First-principles data

formula	symmetry	functional	ΔHf [eV/atom]	measured
SrNiAs₂	No. 63	r2SCAN+rVV10	-0.83	-
Ti₃GaC₄	No. 221	GGA-PBEsol	-0.26	-
TiSe₃	No. 11	rev-vdW-DF2	-0.86	-
LiNO₃	No. 167	r2SCANh	-1.01	formation enthalpy = -482 kJ/mol (298 K)
Hf₂Fe₃Al	No. 166	r²SCAN	-0.32	-
Ti₄Hg₂ON	No. 164	r²SCAN	-1.28	-
SrMo₂O₂(P₂O₇)₂	No. 14	r²SCAN	-2.43	-
CaZr₃O	No. 63	r²SCAN	-0.96	-